At the Boltzmann equation in r2SCAN+rVV10 level, Cs8HgTl4In6 [R3c] (temperature: 300) shows a mean lattice thermal conductivity in r2SCAN with dispersion forces at 300 K of 0.21 W/(m K), a lattice thermal conductivity in its worst direction at 300 K by the Boltzmann equation in r2SCAN of 0.20 W/(m K), a ratio of the best direction's lattice thermal conductivity to the worst's at 300 K by the Boltzmann equation in r2SCAN of 1.11, a mean width of the phonons, as a share of their frequency, at 300 K by the Boltzmann equation in r2SCAN of 6.05 % and a share of the lattice thermal conductivity that is tunnelling between modes at 300 K by the Boltzmann equation in r2SCAN of 34.36 %.
At the DFT (PBEsol) level, V2B2C [R-3m] shows a shear modulus of 210 GPa and a Young's modulus of 510 GPa.
According to DFT (r2SCAN), Si3As2S3 [Imm2] has an electronic permittivity by r2SCAN of 7.38.
At the DFT (r2SCAN) level, the magnesium germanide MgGe [Cmcm] shows a density of 3.54 g/cm³, an energy above competing phases of 245 meV/atom, a cohesive energy of 2.81 eV/atom and a states at Fermi level of 0.18 per eV per atom.
According to Ziman's formula (on r2SCAN's electron-phonon coupling, with PBEsol's spin-orbit correction), the yttrium platinum germanide Y2Pt6Ge [C2/m] has a rise of the phonon-limited resistivity with temperature at 300 K in r2SCAN, with any correction for spin-orbit coupling of 0.349 % per K.
According to DFT (r2SCAN), BeAs2O6 [P4_2/mnm] has a calculated band gap of 2.25 eV.
Measurements on SnO (P4/nmm) find a band gap of 0.7 eV (indirect, optical absorption). At the PBE0 level, alpha-SnO [P4/nmm] shows a calculated band gap of 1.40 eV.
Experiment gives GaP (F-43m) a formation enthalpy of -101 kJ/mol. According to DFT (r2SCAN), the gallium phosphide GaP [Cm] has a formation energy of -0.37 eV per atom.
At the r2SCAN+D4 level, ordered GeTe0.875Se0.125 [R3m] shows a formation energy of -0.06 eV per atom.
At the r2SCAN+rVV10 level, ZnInGeN3 [C222_1] shows a bulk modulus of 171 GPa.
At the strained cells' stresses (r2SCAN+rVV10) level, BaHfTe3 [Pnma] (temperature: 600, bands: hse06, carriers: electrons, doping: 19) shows a longitudinal modulus, as AMSET was given it of 83 GPa.
At the DFT (r2SCAN) level, KYTe2 [R-3m] shows a hole mass in the lightest direction of 0.40 mₑ, a hole mass in the heaviest direction of 2.63 mₑ, a density-of-states mass of the holes of 1.10 mₑ, a holes' distance to the next band at their edge of 0.00 eV, a holes' least distance to the next band, among the states near their edge of 0.00 eV and a distance from the holes' edge to the other spin's of 0.00 eV.